DFT results

Calculations on GeBiSbSe4 in R3m with LDA (remark: doubtful: the gap is so narrow that the bands may be inverted) yield a direction-averaged hole mass m_h (harmonic mean) of 0.213 m0. Calculations on SiGe5C6 in P31m with WC yield a direction-averaged hole mass m_h (harmonic mean) of 0.448 m0. Calculations on AlB2N3 in I-4m2 with r²SCAN yield a direction-averaged hole mass m_h (harmonic mean) of 0.757 m0. With r²SCAN, we obtain for YSc2InN4 in I4/mmm (remark: doubtful: two programs disagree under PBEsol) a direction-averaged hole mass m_h (harmonic mean) of 0.537 m0. With PBE, we obtain for GaAl4As5 in Imm2 a direction-averaged hole mass m_h (harmonic mean) of 0.194 m0. With PBE, we obtain for YNbO4 in P2/c a direction-averaged hole mass m_h (harmonic mean) of 1.795 m0. With revPBE, we obtain for Rb3Ag2AuC6N6 in P-1 (remark: doubtful) a direction-averaged hole mass m_h (harmonic mean) of 3.008 m0. With RPBE, we obtain for an isolated sheet of Mo2TeS3 a direction-averaged hole mass m_h (harmonic mean) of 0.694 m0. With PBEsol, we obtain for Ca4SeO3 in Pm-3m a direction-averaged hole mass m_h (harmonic mean) of 0.568 m0, a Voigt–Reuss–Hill shear modulus of 57.68 GPa, a Hill Young's modulus E_H of 140.0 GPa, a Γ-point frequency of the computational cell's topmost phonon branch of 412.2 cm⁻¹, a polycrystalline Poisson's ratio ν (Hill average) of 0.214 and a polycrystalline longitudinal elastic wave velocity v_l of 6.749 km s⁻¹. With PBE, we obtain for Sc2AlGaO6 in R3 (remark: doubtful) a direction-averaged hole mass m_h (harmonic mean) of 1.325 m0. Calculations on ZnHfO3 in R3c with PW91 yield a direction-averaged hole mass m_h (harmonic mean) of 2.621 m0. With r2SCAN+rVV10, we obtain for Al2SeS in P6_3mc a direction-averaged hole mass m_h (harmonic mean) of 0.529 m0.